First-principles data

1. MgCd2ZnO4 (space group Pm, #6), +5.4% shear deformation between [100] and [010]: SCAN calculated energy gap 0.86 eV
2. YSc2InN4 (space group I-4m2, #119), ε_biax = +0.75% in the (001) plane: r²SCAN+D3(BJ) calculated energy gap 1.18 eV
3. delafossite copper aluminum oxide (space group R-3m, #166): PBEsol+U+D3 calculated energy gap 2.16 eV
4. zinc-blende gallium arsenide: HSE06@PBE calculated energy gap 1.26 eV [lab value: band gap 1.42 eV (cubic, direct)]
5. SnSi5 (space group Imm2, #44), at 1.5 GPa: optB86b-vdW calculated energy gap 0.29 eV
6. HfZrO4 (space group P21), +3.6% biaxial strain in the (010) plane, other dimensions held: PBE0@PBE calculated energy gap 6.48 eV
7. YNbO4 (space group P-4m2): HSE06@PBE calculated energy gap 3.79 eV [lab value: YNbO4 (C2/c): band gap 4.1 eV]
8. Ge4SnSiN8 (space group R3m, #160): PW91 calculated energy gap 1.54 eV
9. Ti3Zn (space group Pmm2), +1.5% biaxial strain in the (001) plane: WC calculated energy gap 0.00 eV
10. Mg4IBr7 (space group Cm): PBE0 calculated energy gap 4.73 eV
11. thortveitite-type Mn2P2O7 (space group C2/m), -0.5% biaxial strain in the (100) plane: r2SCAN calculated energy gap 2.86 eV
12. alpha-quartz beryllium fluoride, ε_biax = +1.5% in the (0001) plane: GW (G₀W₀@PBE) calculated energy gap 12.90 eV